{"formula": "α-cristobalite SiO2(101) slab bearing 4.9 single silanols (≡Si-OH) per square nanometer of surface", "case": "band of the skeletal bend at CH bonded to two C and Hf (mixed with the bend of CH bonded to two C and Hf; skeletal bend at Hf bonded to six C and two O; the highest in wavenumber of 3 such; one mode per cell) at the reacting site after the step O-H* + Hf(MeCp)2Me(OMe) → O-Hf(MeCp)Me(OMe)* + MeCpH, simulation cell of 1.6 nm²", "xc": "rev-vdW-DF2", "remark": "not checked against measurements; the product may have lower forms", "infrared intensity per cell for polarization perpendicular to the surface [km/mol]": 1.4}